Computed values

crystal & space group & case & theory & remark & result \\
\hline
gallium mononitride & - & In_Ga–Ca_Ga center, charge 0, spin 1/2, about C1 symmetry, nucleus: N with 3 Ga at 1.95 to 1.98 Å and 1 Ca at 2.26 Å, with the most spin & HSE06 & - & isotropic ¹⁴N hfcc 28.5 MHz; nitrogen-14 anisotropic hyperfine parameter (A∥ − a)/2 36.1 MHz; ¹⁴N nuclear quadrupole coupling constant 3.95 MHz; asymmetry of the EFG tensor 0.02; atomic spin population (Voronoi partitioning) 0.766 electrons; s-orbital spin population in the atom's PAW sphere 0.020 electrons \\
hydroxylated monoclinic HfO2(001) slab carrying 7.6 bridging OH groups per square nanometer & - & band of the skeletal bend at Si bonded to three C and O (mixed with the rock of CH3 bonded to Si; one mode per cell) at the reacting site after the step O-H* + SiMe3(NMe2) → O-SiMe3* + HNMe2, cell area 1.1 nm² & r2SCAN+rVV10 & not checked against measurements; the product may have lower forms; less sure, as it couples to atoms that were held & infrared intensity per cell for polarization perpendicular to the surface 0.4 km/mol \\
Ti2CN & I41/amd & Zr migration by the vacancy mechanism, an ordered alloy, on Ti's site, paired with a vacancy of Ti & PBEsol on r2SCAN geometries & not checked against measurements; activation energies built on it missed their lab check & energy barrier for migration parallel to [100] 4.79 eV; upper bound on the barrier to 3D long-range migration, E_m 5.09 eV; peak energy of the highest impurity–vacancy exchange step, measured from the most strongly bound impurity–vacancy pair 4.31 eV \\
cubic nickel disilicide & #225 & fluorite structure, uniaxial tension along [100], all other stress components relaxed & r2SCAN & past the first instability in r2SCAN & lateral strain in the [010] direction at 55% elongation -10.6 %; lateral strain in the [010] direction at 57.5% elongation -10.8 %; lateral strain in the [010] direction at 60% elongation -10.8 %; lateral strain in the [010] direction at 62.5% elongation -11.0 %; lateral strain in the [010] direction at 65% elongation -11.1 %; lateral strain in the [010] direction at 67.5% elongation -11.2 % \\
the aqueous cleavage of the Si-Si bond of SiH3-SiH3 (a cluster model of silicon) by HF2⁻ & - & 4 further explicit waters, etchant at 1 mol/L, associative path & B3LYP-D4/C-PCM & this method missed its lab check & increase in Gibbs energy at 25 °C across the pair of points setting the barrier in ωB97M-V 107.0 kJ/mol \\
F replacing one Se atom in isolated 1L puckered GeSe & - & - & HSE06 & such sites, shapes and spins missed their lab check & μ_spin, net, at charge -1 0.0 μ_B; F–Ge bond length to the nearest neighbor (q = -1) 1.82 Å; Bader charge on F (q = -1) -0.79 e; μ_spin, net, at charge -2 1 μ_B; F–Ge bond length to the nearest neighbor (q = -2) 1.81 Å; Bader charge on F (q = -2) -0.79 e \\
Ga2O3 with an amorphous structure & - & O atom (bonded to 3 Ga; 2.84 Å from the defect) at interstitial H (charge +1; as a hydroxyl; nearest metals Ga at 2.4 Å, Ga at 2.4 Å, Ga at 2.8 Å, Ga at 3.0 Å and Ga at 3.3 Å) & r2SCAN & not checked against measurements; a learned potential made the glass; without the cell's charged background, about 0.2 eV higher per unit of positive charge; with the core hole its sign may differ & initial-state chemical shift of the O 1s binding energy from its mean in the defect-free film -0.03 eV; O 1s binding energy shift in the initial-state approximation, relative to the same atom without the defect 0.03 eV \\
hexagonal lanthanum sesquioxide & #164 & Ti_La, charge -1, atom: O with 1 Ti at 1.99 Å and 5 La at 2.67 to 3.13 Å, 2.0 Å from the defect & HSE06 ΔSCF on r2SCAN geometries & such values missed their lab check; the ground state's spin is unsure & O 1s XPS chemical shift vs. the equivalent site in the defect-free crystal 0.36 eV; O 1s core-level shift with respect to the site-averaged pristine bulk value 0.09 eV \\
thermal Ru ALD on Ru(0001) using sequential pulses of (ethylbenzene)(1,3-butadiene)Ru(0), NH3 and H2 & - & doses: 10 Pa for 2 s then 100 Pa for 10 s then 100 Pa for 10 s, with 5 s purges, PhEt: ethylbenzene & a mean-field microkinetic model on rev-vdW-DF2 (worse than guessing on published processes) & this model missed its lab check; the precursor already loosens a ligand as it lands; the model has no sink for the precursor's carbon, so any that stays limits growth; no growth of Ru, with solid C favoured; that may be false, as this functional puts deposition too far uphill & net Ru deposition per ALD cycle at 100 °C 0.0073 atoms/nm² \\
second saddle point for aqueous scission of the Si-N bond in Si(OH)3-NH2 by the F⁻ anion (silicon nitride cluster model) & - & 6 further explicit waters, etchant at 1 mol/L, associative path; at this point: Si-N breaks & B3LYP-D4/C-PCM & - & Si-N bond distance (bond to the leaving group) 2.314 Å; imaginary frequency magnitude 158 cm-1 \\
(101)-oriented alpha-cristobalite SiO2 with 4.9 Q3 Si-OH surface sites per nm² & - & band of the antisymmetric C-H stretch of CH3 bonded to Si (6 modes per cell) at the reacting site before the step O-SiMe3* + MgCp2 → O-Mg(C5H5)* + Si(C5H5)Me3 (earlier: SiMe3(NMe2) binds at O-H and loses NMe2 as HNMe2), cell area 1.6 nm² & rev-vdW-DF2 & not checked against measurements & infrared intensity per cell for polarization perpendicular to the surface 14 km/mol \\
H interstitial defect in the vicinity of the orthorhombic Hf0.5Zr0.5O2(100)/a-SiO2 interface & - & 6.2 Å inside o-Hf0.5Zr0.5O2 from interface #2, 1 O neighbours at charge +1, 1 Hf and 1 Zr neighbours at charge -1 & HISS & one site in one model; the H stays a proton, with its electrons on the stack's own atoms; its depth differs with its charge; the same calculation in HSE06 missed its lab check & effective correlation energy U_eff at charge state 0 -3.02 eV \\
Ge-doped GaSb (F-43m, 6.25% of Sb sites substituted, 1.1×10²¹ cm⁻³) & - & ordered neutral dopants, r2SCAN+rVV10 lattice parameters of the pristine host, spin-orbit coupling neglected & r2SCAN & not checked against measurements & position of the L conduction-band minimum relative to E_c before doping 0.195 eV; doping-induced change in the conduction valley offset E_L − E_c 0.024 eV; height of the valley at 0.81 of the Γ-to-X distance above the bottom of the conduction band in the pure host 0.559 eV; doping-induced change in the Δ-valley energy (k = 0.81 ΓX) relative to the conduction band edge 0.037 eV \\
gaseous BH2Ph & - & name: phenylborane & G0W0@ωB97X-D3(BJ)//ωB97X-D3(BJ) & - & binding energy of the occupied level numbered 7 from the HOMO, degenerate sets counted once 14.7 eV; binding energy of the occupied level numbered 8 from the HOMO, degenerate sets counted once 15.3 eV; binding energy of the occupied level numbered 9 from the HOMO, degenerate sets counted once 15.5 eV; binding energy of the occupied level numbered 10 from the HOMO, degenerate sets counted once 16.5 eV; binding energy of the occupied level numbered 11 from the HOMO, degenerate sets counted once 17.8 eV; binding energy of the occupied level numbered 12 from the HOMO, degenerate sets counted once 19.8 eV \\
freestanding (01-12)-oriented α-Al2O3 (corundum structure, R-3c) film 8 cation layers thick & - & 1 La on Al sites per 97 Å² surface cell, in the first cation layer, 2×2 supercell, bare, hkl referred to 4.8 × 4.8 × 13.0 Å & r2SCAN on r2SCAN+rVV10 geometries & the same calculation in r2SCAN+rVV10 missed its lab check & dopant segregation energy (mid-film reference, negative when segregation is favored) -4.947 eV per La \\
one NH3 molecule on suspended monolayer 1H-MoS2 with a vacancy of one Mo atom and all six S atoms bonded to it & - & - & HSE06-D3(BJ) on r2SCAN+rVV10 geometries & r2SCAN+rVV10 missed its lab check on the few such cases measured; the empty opening is metastable; one such state, which may not be the lowest & energy relative to the free gas when chemisorbed -1.65 eV \\